* ZnAuPt [P2/m]: DFT (r2SCAN) volume per atom 15 Å³/atom